Computed values

Compound; Symmetry; Functional; Color coordinate L*; CIELAB a*; b*; CIELAB chroma C*
orthorhombic titanium ruthenium boride (Ti2Ru5B4); No. 55; DFT (r2SCAN); 77; 0.00; -2; 2
monoclinic Ba-Pt-Sn compound BaPt2Sn2; No. 11; DFT (r2SCAN); 83; -3; 17; 17
cubic Li-Mg-Pt-Sn compound LiMgPtSn; No. 216; DFT (r2SCAN); 50; 40; -27; 48
tetragonal scandium nickel carbide (Sc2Ni6C); No. 123; DFT (r2SCAN); 79; 1; 8; 8
orthorhombic In-Ga-Sn compound In2Ga4Sn; No. 65; DFT (r2SCAN); 96; 0.00; -1; 1
cubic Ta-Nb-Ru compound Ta2NbRu; No. 225; DFT (r2SCAN); 81; 3; 0.00; 3
tetragonal In-Ga compound In2Ga; No. 140; DFT (r2SCAN); 95; 0.00; 0.00; 0.00
orthorhombic Ir-Cu-Ga compound IrCu5Ga2; No. 55; DFT (r2SCAN); 82; 0.00; 6; 6
tetragonal Nb-Rh-Ir compound Nb3RhIr2; No. 123; DFT (r2SCAN); 81; -2; -3; 3
Mn2ZnC; R3m; DFT (r2SCAN); 75; 0.00; 3; 3
tetragonal calcium nickel iridium nitride (Ca2NiIrN2); No. 136; DFT (r2SCAN); 71; 1; 7; 7
hexagonal Sc-Ru-In compound Sc6RuIn2; No. 189; DFT (r2SCAN); 70; 5; -1; 5
rhombohedral Ca-Au-Sn compound Ca2Au15Sn2; No. 166; DFT (r2SCAN); 82; 4; 6; 7
rhombohedral Rh-Bi compound Rh2Bi3; No. 167; DFT (r2SCAN); 79; 2; 1; 2
AuSn4As2; P-1; r2SCAN+rVV10; 85; 0.00; 2; 2
monoclinic Au-Zn-Ga compound AuZn2Ga8; No. 12; DFT (r2SCAN); 89; 1; 0.00; 1
tetragonal lanthanum rhodium iridium silicide (La2RhIr3Si4); No. 115; DFT (r2SCAN); 75; 0.00; 8; 8
trigonal La-Y-Al compound La3YAl8; No. 156; DFT (r2SCAN); 83; 0.00; -1; 1
Rh2CuGa; P4/mmm; DFT (r2SCAN); 79; -1; 2; 2
monoclinic strontium gallium germanide (Sr2GaGe); No. 11; DFT (r2SCAN); 72; 2; -1; 2
orthorhombic tungsten molybdenum carbide (WMoC2); No. 25; DFT (r2SCAN); 74; 0.00; -4; 4
tetragonal Ta-Ru-Pd compound Ta2RuPd; No. 123; DFT (r2SCAN); 81; -2; 2; 2
rhombohedral Ca-Sc-Al compound CaSc3Al8; No. 160; DFT (r2SCAN); 83; -3; 7; 7
hexagonal neodymium palladium arsenide (NdPdAs); No. 194; DFT (r2SCAN); 75; 0.00; 12; 12
orthorhombic copper gold antimonide (Cu6Au5Sb); No. 71; DFT (r2SCAN); 85; 2; 7; 7
TiMoC2; R3m; DFT (r2SCAN); 79; 4; 7; 8
monoclinic iron aluminum silicide (Fe2Al3Si3); No. 14; DFT (r2SCAN); 75; -1; -2; 2
hexagonal Mg-Au-Al compound MgAu4Al2; No. 194; DFT (r2SCAN); 91; -1; 1; 1
Ca3MgSc3Se8; R-3m; DFT (r2SCAN); 53; 1; -9; 9
MgVGe; P4/nmm; DFT (r2SCAN); 74; 1; 0.00; 1
tetragonal La-Mg-In compound LaMg2In; No. 123; DFT (r2SCAN); 84; -3; 8; 8
La2PtSn3; Cm; DFT (r2SCAN); 78; 1; 3; 3